At the r2SCAN+rVV10 level, Pd2 cluster adsorbed on clean NiAl(110) (lowest flat-lying form) shows a closest Pd···Pd contact within the cluster of 2.82 Å, a shortest adsorbate–Al(surface) distance of 2.39 Å, a Q_Bader of the cluster of -1.84 e, a net Hirshfeld spin moment of the cluster of 0.0 μB and a cluster/support interaction energy with the isolated cluster kept at its adsorbed geometry (positive for attraction) of 7.35 eV.
According to PBEsol, 2-atom Pd cluster on the Ti(0001) surface (lowest flat-lying form) (remark: the program warned about an electronic state; the slab's magnetism may be an artefact) has a closest Pd···Pd contact within the cluster of 2.90 Å, a shortest adsorbate–Ti(surface) distance of 2.46 Å, a net Hirshfeld spin moment of the cluster of 0.0 μB and a cluster/support interaction energy with the isolated cluster kept at its adsorbed geometry (positive for attraction) of 9.84 eV.